Simulation summary

DFT-PBEsol predicts that CuAu-ordered GaAlN2 in P-4m2 (+2.4% biaxial strain in the (001) plane) has a strain normal to the (001) plane of -2.792 %.
DFT-PBEsol gives tetragonal GaAlSb2 (gallium aluminum antimonide) in P-4m2 (+0.75% biaxial strain in the (001) plane) a strain normal to the (001) plane of -0.729 %.
DFT-PBEsol predicts that tetragonal MgHgS2 (magnesium mercury sulfide) in P-4m2 (-1% biaxial strain in the (001) plane) has a strain normal to the (001) plane of 1.575 %.
DFT-PBEsol gives tetragonal B2AsSb in P-4m2 (+3.6% biaxial strain in the (001) plane) a strain normal to the (001) plane of -2.113 %.
DFT-PBEsol gives AlB2N3 in I-4m2 (+1.6% biaxial strain in the (001) plane) a strain normal to the (001) plane of -0.932 %.
DFT-r2SCAN gives tetragonal BaCu2Se2 (barium copper selenide) in I4/mmm (-1.5% biaxial strain in the (001) plane) a strain normal to the (001) plane of 1.326 %.
DFT-PBEsol gives GaBP2 in P-4m2 (+2% biaxial strain in the (001) plane) a strain normal to the (001) plane of -1.292 %.
DFT-r2SCAN predicts that tetragonal SnSi5 (tin silicide) in I-4m2 (+3% biaxial strain in the (001) plane) has a strain normal to the (001) plane of -2.307 %.
DFT-PBEsol gives Al2PAs in P-4m2 (-1% biaxial strain in the (001) plane) a strain normal to the (001) plane of 1.008 %.
DFT-PBEsol gives Ca3BN3 in P4/mmm (-3.6% biaxial strain in the (001) plane) a strain normal to the (001) plane of 2.656 %.
DFT-PBEsol predicts that zinc-blende ZnS in F-43m (+1.6% biaxial strain in the (001) plane) (remark: doubtful) has a strain normal to the (001) plane of -1.996 %.
DFT-PBEsol gives CuAu-ordered InGaP2 (+1% biaxial strain in the (001) plane) a strain normal to the (001) plane of -1.009 %.